Calculated properties

Calculations on Ta replacing Hf (TaHf) in HfBiCuS4 [Imma] (1 in 4) with MACE-MPA-0 (machine-learned potential) yield an energy of substitution of 2.0 eV.
Calculations on the (100) surface of Ag2TeI4 [I4/m] (8.0 Å film) with hybrid DFT (HSE06) yield an E_vac − E_VBM of 6.7 eV.
Calculations on a (101)-oriented film of SnRh2Y3 (about 10 Å thick (on the ordered crystal's own axes), with Pt for the outermost Rh) with DFT (LDA) yield an electronic density of states near the Fermi level (within about 0.2 eV) of 0.688 states/eV per atom.
With DFT (PBEsol), we obtain for a neutral Ga vacancy defect (VGa) in AlGaAsSb [P3m1] (36-atom cell, from the pure elements) an E_form of 2.6 eV.
Calculations on the (110) surface plane of B1 InAs (12.0 Å film) with hybrid DFT (HSE06) yield a WF of 4.8 eV. Experiment gives InAs (F-43m) a work function of 4.9 eV (single crystal, (110) face, n-type).
Calculations on a neutral N self-interstitial (N_i) in TiZrN [C2/m] (36-atom cell, from the pure elements) with PET-MAD-S 1.6 (machine-learned potential) yield an E_form of -3.8 eV.
Calculations on neutral N in an interstitial position (N_i) in AgAu2Pd9 [P4/mmm] (24-atom cell) with BLYP yield an electronic density of states near the Fermi level (within about 0.4 eV) of 1.055 states/eV per atom.
Calculations on a neutral C interstitial in W3MoCu2Al10 [P4/mmm] (32-atom cell, from the pure elements) with N12 (remark: doubtful: it includes the strain energy of another functional's geometry) yield an E_form of 0.6 eV.